α-V$_2$O$_5$ in Pmmn, (100) slab, 3.5 Å film
functional: SG4
remark: doubtful: it includes the strain energy of another functional's geometry
surface energy: 0.36 J/m²

ZrMoZn$_4$ in F-43m, neutral zinc-on-zirconium antisite, 24-atom cell, from the pure elements
functional: r2SCAN+SOC
ΔE$_f$: 2.93 eV

Zr$_2$TiIr$_2$In$_3$ in Amm2, (010) slab, 6.4 Å film
functional: HSE06 hybrid DFT
density of states within about 0.2 eV of the Fermi energy: 0.706 states/eV per atom

La$_2$Pd$_4$As$_3$P in P-4m2, silver-on-palladium substitution (site 1 of 3), 1 in 16
functional: DFT (PBEsol)
energy of substitution: 0.96 eV